crystal; case; functional; remark; nearest-neighbor Ag-N distance (charge state -2) [Å]; Δr(Ag) from the lattice site, q = -2 [Å]
zinc-blende boron nitride; silver substitutional on boron; DD-RSH-CAM; this charge state isn't settled; 1.94; 0.01